First-principles data

Within r²SCAN, the (100) Wadsley–Roth VNb9O25 surface (O termination above Nb (out of NbO), O (out of NbO2), half a layer of O, NbO (out of NbO2), O (out of NbO) and O) is found to have a calculated surface gap of 2.09 eV.
The (100) surface of monoclinic MnSb2S4 (C2/m) (ending in Sb over 2 S) was studied in r2SCAN+rVV10, where its calculated surface gap equals 0.36 eV.
Within r2SCAN+rVV10, the (210) Ba2As2S5 surface (Pca21) (half a layer of As2S10 termination above AsS) is found to have a calculated surface gap of 1.09 eV.
Within r2SCAN+rVV10, the (100) Pb3P2S8 surface (P213) (S (out of 3 S) termination above S, Pb, 2 S (out of 3 S) and P) is found to have a calculated surface gap of 2.47 eV.
Within r2SCAN+rVV10, the (130) surface of SnO (Pmn21) (ending in SnO over SnO) is found to have a calculated surface gap of 1.66 eV.
Within r²SCAN, the (112) PdSrF4 surface (I4/mcm) (F termination above 2 F) is found to have a calculated surface gap of 1.12 eV.
Within r2SCAN+U, the (010) surface of Nd2CoMnO6 (P21/c) (ending in O over O and Nd) (remark: 4f levels left out) is found to have a calculated surface gap of 0.92 eV.
Within r2SCAN+rVV10, the (010) C4H16I4N2O2Pb surface (P21/c) (H termination above HI) is found to have a calculated surface gap of 2.28 eV.
the (100) CdKGeAs2 surface (P-1) (K termination above K and 2 As) was studied in r2SCAN+rVV10, where its calculated surface gap equals 1.03 eV.
the (110) Rb2AgS3C3N3 surface (P21/c) (Rb termination above N and N) was studied in r²SCAN, where its calculated surface gap equals 2.97 eV.
Within r2SCAN+rVV10, the (110) ordered CdTe0.5S0.5 surface (I-42d) (Cd termination above TeS) is found to have a calculated surface gap of 1.18 eV.
Within r²SCAN, the (001) surface of SrMgF4 (Cmcm) (ending in half a plane of F over SrMgF) is found to have a calculated surface gap of 6.68 eV.